We ran MACE-MPA-0 (machine-learned potential) on TaZr$_3$C$_2$ (P$\bar{3}$m1) and found that its average volume per atom is 16.2 A^3/atom.
We ran r2SCAN meta-GGA on the (110) surface of Rh5Cu (P4/mmm) (3.8 Å film) and found that its work function Φ is 5.15 eV.
When neutral V$_{Ca}$ in InCu$_4$Ca (F$\bar{4}$3m) (24-atom cell, chemical potentials of the pure elements) is calculated with PET-OMat-S (machine-learned potential), the energy of formation is 2.09 eV.
We ran SG4 on Zn$_{In}$ (site 3 of 3) in ordered In$_{0.875}$Ga$_{0.125}$As (I$\bar{4}$m2) (substitution level 1/14) and found that its theoretical electronic gap between occupied and empty levels is 0.000 eV.
We ran HSE03 on the (11-20) surface of Mg3Pd4Al2 (P-3m1) (8.7 Å film) (remark: doubtful: it includes the strain energy of another functional's geometry) and found that its surface energy is 1.17 J/m2.
We ran r²SCAN+SOC on Ga$_{Si}$ in Pd$_3$Pt$_3$Ge$_2$Si (P$\bar{6}$) (25% Ga-doped) and found that its electronic density of states near the Fermi level (within about 0.4 eV) is 0.250 states/eV per atom.
When neutral Pd$_{Sr}$ (20-fold site) in ZnPd$_2$Sr (C2/m) (supercell of 36 atoms) is calculated with r²SCAN+SOC, the electronic density of states near the Fermi level (within about 0.4 eV) is 0.290 states/eV per atom.
When N substituting for O (4-fold site) in PtAgBi2O6 (R3) (1 in 18) is calculated with HSE06 hybrid DFT (remark: doubtful: the average over energy may be far from the value at the Fermi level itself, and can even change the other way), the electronic density of states near the Fermi level (within about 0.4 eV) is 0.169 states/eV per atom.
When the (100) surface of BeAg2SnS4 (I-42m) (7.9 Å film) is calculated with DFT (PBEsol), the CBM depth below vacuum is 4.44 eV.
We ran r²SCAN+rVV10 on Sb$_{Si}$ (4-fold site) in ZnPd$_4$Sr$_2$Si$_3$ (P$\bar{4}$m2) (substitution level 1/12) and found that its ΔE$_{sub}$ is -0.43 eV.
We ran HSE06 hybrid DFT on PdTi$_6$Sb (Pm$\bar{3}$) and found that its Poisson's ratio ν$_H$ in the Hill approximation is 0.285.
We ran DFT-LDA on the (10-10) surface of Mg2FeGa3 (P63/mmc) (9.0 Å film) (remark: doubtful: it includes the strain energy of another functional's geometry) and found that its surface energy is 1.01 J/m2.
When the (100) facet of PtLaBN (P4/nmm) (d$_{slab}$ = 9.5 Å) is calculated with r2SCAN meta-GGA (remark: doubtful), the electronic density of states near the Fermi level (within about 0.2 eV) is 0.398 states/eV per atom.
We ran MS-PBEl on the (001) surface of LaIrGe (P213) (12.9 Å film) and found that its work function Φ is 3.31 eV.
When Ti$_{Sc}$ in RuSc$_2$LiO$_6$ (P2$_1$/c) (substitution level 1/8) is calculated with r2SCAN meta-GGA (remark: not the ground state), the total spin magnetic moment of the cell is 11 Bohr magnetons and the maximum atom-resolved spin moment is 1.690 Bohr magnetons.
When the (010) facet of MoZr$_2$HfC$_4$ (C2/m) (d$_{slab}$ = 4.8 Å) is calculated with HSE12 (remark: doubtful: it includes the strain energy of another functional's geometry), the surface energy is 3.39 J/m2.
When a sheet of GaS (C2/m) (3 layers) is calculated with DFT-LDA, the CBM depth below vacuum is 4.09 eV.
When Pt$_2$IrNb$_3$ (P4/mmm) is calculated with BLYP, the electronic density of states near the Fermi level (within about 0.2 eV) is 0.684 states/eV per atom.
We ran PET-OMAD-S (machine-learned potential) on the (010) facet of In$_4$Sr$_3$Ge$_2$ (C2/m) (d$_{slab}$ = 4.6 Å) and found that its surface energy is 0.68 J/m2.
When Ru$_3$V$_2$Ge$_2$ (R3m) is calculated with DFT (PBEsol), the lowest optical-branch frequency at the BZ center (negative for an imaginary mode) is 129.1 1/cm.
We ran DFT (PBEsol) on Co3Ni8 (C2/m) (remark: without LO-TO splitting) and found that its ω$_{max}$(Γ) is 291 1/cm.
When the (11$\bar{2}$0) facet of ordered V$_2$In$_{0.5}$Al$_{0.5}$C (P$\bar{6}$m2) (d$_{slab}$ = 5.9 Å) is calculated with HSE06 hybrid DFT (remark: doubtful: it includes the strain energy of another functional's geometry), the surface energy is 2.58 J/m2.
We ran HSE12s on the (10$\bar{1}$0) facet of Co$_5$Fe (P$\bar{3}$m1) (d$_{slab}$ = 6.8 Å) (remark: doubtful: it includes the strain energy of another functional's geometry) and found that its surface energy is 3.31 J/m2.
We ran PET-OMat-S (machine-learned potential) on neutral V$_{Cu}$ (4-fold site) in Ga$_4$Cu$_3$La$_2$Ge (P$\bar{4}$m2) (40-atom cell, chemical potentials of the pure elements) and found that its energy of formation is 0.59 eV.